HfCl4 adsorbed on a full inhibitor layer of benzaldehyde (bound by benzaldehyde → C7H5O* + ½ H2; 2.5 per nm²), less one molecule per cell, on bare (0001) face of ruthenium (1.57 nm² surface unit cell) was studied in optB88-vdW//r2SCAN+rVV10 (remark: not checked against measurements), where its adsorption energy for molecular (undissociated) adsorption, negative if favorable equals -1.45 eV. Within HSE06-D3(BJ)//r2SCAN+rVV10, MoO2Cl2 adsorbed on a full inhibitor layer of pivalic acid (bound by tBuCOOH + NH2* → C5H9O2* + NH3; 3.4 per nm²), less one molecule per cell, on a-Si3N4 surface bearing 4.3 NH2 groups and 4.3 NH groups per nm² (1.16 nm² surface unit cell) (remark: not checked against measurements; one patch of a glass that a learned potential made; the slab has a lower form) is found to have an adsorption energy for molecular (undissociated) adsorption, negative if favorable of -1.16 eV. Within rev-vdW-DF2//r2SCAN+rVV10, CF3C2H4SH adsorbed on bare TiN(100) (1.16 nm² cell) (remark: not checked against measurements) is found to have an adsorption energy for molecular (undissociated) adsorption, negative if favorable of -0.82 eV. Tetrakis(dimethylamido)hafnium adsorbed on a full inhibitor layer of diethyl sulfide (bound by Et2S → C2H5S* + C2H5*; 2.7 per nm²), less one molecule per cell, on bare (110) face of tungsten (1.48 nm² surface unit cell) was studied in rev-vdW-DF2//r2SCAN+rVV10 (remark: not checked against measurements), where its adsorption energy for molecular (undissociated) adsorption, negative if favorable equals -0.80 eV. Within ωB97M-V//r2SCAN+rVV10, 3-hexyne adsorbed on amorphous TiO2 surface bearing 4.1 OH groups per nm² (1.46 nm² surface unit cell) (remark: not checked against measurements; one patch of a glass that a learned potential made) is found to have an adsorption energy for molecular (undissociated) adsorption, negative if favorable of -0.97 eV. Tetrakis(dimethylamido)zirconium adsorbed on a full inhibitor layer of acetic acid (bound by AcOH + OH* → C2H3O2* + H2O; 3.4 per nm²) on amorphous SiO2 surface bearing 4.1 OH groups per nm² (1.45 nm² surface unit cell) was studied in r2SCAN+rVV10 (remark: not checked against measurements; one patch of a glass that a learned potential made; the slab has a lower form), where its adsorption energy for molecular (undissociated) adsorption, negative if favorable equals -1.09 eV. Within r2SCAN+rVV10, HfI4 adsorbed on a full inhibitor layer of butylphosphonic acid (bound by BuPO3H2 + OH* → PC4H10O3* + H2O; 3.3 per nm²) on amorphous HfO2 surface bearing 6.7 OH groups per nm² (1.19 nm² surface unit cell) (remark: not checked against measurements; one patch of a glass that a learned potential made) is found to have an adsorption energy for molecular (undissociated) adsorption, negative if favorable of -0.61 eV. MoCl5 adsorbed on a full inhibitor layer of 1,3-dimethylimidazol-2-ylidene (bound by IMe → C5H7N2* + ½ H2; 2.6 per nm²) on bare Mo(110) (1.54 nm² cell) was studied in optB88-vdW//r2SCAN+rVV10 (remark: not checked against measurements), where its adsorption energy for molecular (undissociated) adsorption, negative if favorable equals -3.02 eV.